First-principles data

At the derived from HSE06 and from an estimate of the branch point (r2SCAN+rVV10) level, Ca2Cd12F17Te9Tl7 (P-4m2) shows a shifted height of the branch point above the valence-band top of 0.46 eV.